DFT (PBE) predicts that ordered CdTe0.5S0.5 (#115) (remark: doubtful: it includes the strain energy of another functional's geometry) has a mixing energy relative to CdTe and CdS in the F-43m structure of 38.83 meV per atom.